Task: estimate the PBEsol result for Si: silicon with 1 F and 2 Si added, structure 730f58.
Answer: total energy change from the initial state 0.30 eV

Task: estimate the PBEsol result for HfO2: the (−111) surface of monoclinic HfO2 with 1 O and 4 H added, structure bf6a74.
Answer: total energy change from the initial state -1.89 eV

Task: estimate the DFT (r2SCAN) result for Al2O3: the α-Al2O3(0001) surface with 1 C, 1 F, 1 O and 1 H added, structure 484248.
Answer: total energy change from the initial state -8.62 eV

Q: What does PBEsol give for SiO2: α-quartz with 1 O and 1 P added, and 1 Si removed, in charge state +1, structure b6f002?
A: The total energy change from the initial state is -2.35 eV.